DFT results

DFT (r2SCAN) run on Mg4Ti5SiO16(001) surface (Cm) (remark: may be polar) finished: γ_surf = 1.04 J/m²
an optimally tuned hybrid with spin-orbit coupling run on Ga2GeSe (I-42d) finished: theoretical bandgap = 1.16 eV
DFT (r2SCAN) run on Mg2SeS (R-3m) (remark: no self-trapped carrier was found) finished: self-trapping energy E_ST of a hole = 0.00 eV
hybrid DFT (HSE06) run on Sc8V7WO32 (P1) finished: theoretical bandgap = 2.13 eV
DFT (r2SCAN) run on WIr2(130) surface (Cmcm) finished: workfunction = 4.97 eV
DFT (PBEsol) run on In2Ga4O9 (P-3c1) finished: modulus of rigidity = 78 GPa, elastic modulus = 208 GPa
DFT (r2SCAN) run on Sc3Co7B2 (P63/mmc) finished: density = 6.59 g/cc, energy above the convex hull of competing phases = 37 meV per atom, energy of cohesion = 5.13 eV/atom, density of states at the Fermi energy = 0.57 per eV per atom
DFT (r2SCAN) run on LiMgPdAl (F-43m) finished: bulk modulus B_0 = 86 GPa
DFT (r2SCAN) run on CeCo2Si2(102) surface (I4/mmm) finished: γ_surf = 1.79 J/m²
DFT (r2SCAN) run on Bi15O21(BO3) (P1), (10-1) surface finished: γ_surf = 0.20 J/m²
DFT (r2SCAN) run on MgZr3Ni8 (R3m) finished: net spin moment = 0.00 μ_B/atom
DFT (r2SCAN) run on LaIrGe3 (I4mm) finished: bulk modulus B_0 = 112 GPa